Within PBEsol, tetragonal Rb₂HgSnSe₄ (space group #121) (on the lattice of K2HgSnSe4) is found to have an elastic constant C13 of 15.86 GPa, an elastic constant C33 of 69.11 GPa, an elastic constant C44 of 12.20 GPa, a ν_H of 0.287, a longitudinal acoustic velocity (polycrystalline average) of 2.857 km/s and a S-wave velocity of the polycrystalline material of 1.560 km/s. CdMg7S6Se2 (space group P3m1) was studied in PBEsol, where its elastic constant C13 equals 38.57 GPa, its elastic constant C33 equals 90.58 GPa, its elastic constant C44 equals 14.59 GPa, its ν_H equals 0.361, its longitudinal acoustic velocity (polycrystalline average) equals 5.321 km/s and its S-wave velocity of the polycrystalline material equals 2.482 km/s. Within PBEsol, tetragonal ScGa₂AlN₄ (space group #82) is found to have an elastic constant C13 of 150.3 GPa, an elastic constant C33 of 232.6 GPa, an elastic constant C44 of 108.3 GPa, a ν_H of 0.316, a longitudinal acoustic velocity (polycrystalline average) of 7.676 km/s and a S-wave velocity of the polycrystalline material of 3.979 km/s. Within PBEsol, tetragonal MgSc₂Se₄ (space group #111) is found to have an elastic constant C13 of 22.58 GPa, an elastic constant C33 of 32.65 GPa, an elastic constant C44 of 12.34 GPa, a ν_H of 0.350, a longitudinal acoustic velocity (polycrystalline average) of 3.259 km/s and a S-wave velocity of the polycrystalline material of 1.563 km/s. Within rev-vdW-DF2, trigonal AlPSiS (space group #156) is found to have an elastic constant C13 of 12.42 GPa, an elastic constant C33 of 32.08 GPa, an elastic constant C44 of 8.84 GPa and a ν_H of 0.243. rhombohedral Sr₂TeI₂ (space group #166) was studied in r²SCAN+D3(BJ), where its elastic constant C13 equals 9.32 GPa, its elastic constant C33 equals 20.60 GPa, its elastic constant C44 equals 7.33 GPa and its ν_H equals 0.261. Within r2SCAN, cubic Co₄Mn₃Fe (space group #229) is found to have an elastic constant C13 of 146.9 GPa, an elastic constant C33 of 326.6 GPa, an elastic constant C44 of 142.7 GPa, a largest local spin magnetic moment μ_spin of 3.073 Bohr magnetons, a ν_H of 0.259 and a longitudinal acoustic velocity (polycrystalline average) of 6.644 km/s. Within r2SCAN, rhombohedral MgGe₂ (space group #166) is found to have an elastic constant C13 of 37.42 GPa, an elastic constant C33 of 99.93 GPa, an elastic constant C44 of 24.57 GPa, a ν_H of 0.271, a longitudinal acoustic velocity (polycrystalline average) of 4.769 km/s and a S-wave velocity of the polycrystalline material of 2.675 km/s. Within rVV10, HfVSe3Te (space group P3m1) is found to have an elastic constant C13 of 12.85 GPa, an elastic constant C33 of 43.46 GPa, an elastic constant C44 of 12.08 GPa, a largest local spin magnetic moment μ_spin of 1.274 Bohr magnetons and a ν_H of 0.269. tetragonal zircon BiVO₄ was studied in PBEsol, where its elastic constant C13 equals 89.16 GPa, its elastic constant C33 equals 284.5 GPa, its elastic constant C44 equals 35.32 GPa, its ν_H equals 0.362, its longitudinal acoustic velocity (polycrystalline average) equals 5.224 km/s and its S-wave velocity of the polycrystalline material equals 2.429 km/s. Within r2SCAN, rhombohedral Ni₄Sn (space group #166) is found to have an elastic constant C13 of 116.9 GPa, an elastic constant C33 of 264.9 GPa, an elastic constant C44 of 70.50 GPa, a largest local spin magnetic moment μ_spin of 0.853 Bohr magnetons, a ν_H of 0.365 and a longitudinal acoustic velocity (polycrystalline average) of 4.849 km/s. tetragonal Ti₂CoCu (space group #139) was studied in r2SCAN, where its elastic constant C13 equals 120.2 GPa, its elastic constant C33 equals 165.3 GPa, its elastic constant C44 equals 87.48 GPa, its largest local spin magnetic moment μ_spin equals 0.776 Bohr magnetons, its ν_H equals 0.312 and its longitudinal acoustic velocity (polycrystalline average) equals 5.668 km/s. Within PBEsol, rhombohedral Mg₃Zn₄Se₇ (space group #160) is found to have an elastic constant C13 of 35.79 GPa, an elastic constant C33 of 101.0 GPa, an elastic constant C44 of 15.99 GPa, a ν_H of 0.337, a longitudinal acoustic velocity (polycrystalline average) of 4.365 km/s and a S-wave velocity of the polycrystalline material of 2.167 km/s. trigonal Zr₃CrIn₂C₂ (space group #156) was studied in PBEsol, where its elastic constant C13 equals 67.21 GPa, its elastic constant C33 equals 225.1 GPa, its elastic constant C44 equals 82.27 GPa, its largest local spin magnetic moment μ_spin equals 1.557 Bohr magnetons, its ν_H equals 0.227 and its longitudinal acoustic velocity (polycrystalline average) equals 5.742 km/s. Within HSE06, tetragonal NiAgIr₆ (space group #123) (on the lattice of PtAgIr6) is found to have an elastic constant C13 of 202.7 GPa, an elastic constant C33 of 386.9 GPa, an elastic constant C44 of 124.5 GPa, a largest local spin magnetic moment μ_spin of 1.224 Bohr magnetons, a ν_H of 0.315 and a longitudinal acoustic velocity (polycrystalline average) of 4.646 km/s. tetragonal CuAlSiTe₄ (space group #82) was studied in PBEsol, where its elastic constant C13 equals 31.45 GPa, its elastic constant C33 equals 54.31 GPa, its elastic constant C44 equals 31.06 GPa, its ν_H equals 0.263, its longitudinal acoustic velocity (polycrystalline average) equals 3.482 km/s and its S-wave velocity of the polycrystalline material equals 1.975 km/s.